Computed values

formula  space group  theory  computed energy band gap [eV]
Cs$_{8}$Li$_{5}$Cu$_{3}$Te$_{8}$  P222  HSE06+D3  2.17
In4SbAs2P  P-42m  HSE06  0.28
AgAu3Sc4O8  P63/mmc  HSE06  3.09
Sb$_{2}$TeSe$_{2}$  R3m  HSE06  0.65